DFT results

single Ru adatom on the Cu_0.75Pd_0.25 top layer of Cu(100) by transition-state theory on RPBE with r2SCAN+rVV10's prefactor (remark: not checked against measurements; the added element's arrangement is assumed; the prefactor is assumed, and may be tenfold off) → single-path rate of place exchange between adatom and surface atom at 25 °C 410 s⁻¹, single-path rate of place exchange between adatom and surface atom at 100 °C 43000 s⁻¹, single-path rate of place exchange between adatom and surface atom at 250 °C 8.5e+06 s⁻¹, single-path rate of place exchange between adatom and surface atom at 400 °C 1.6e+08 s⁻¹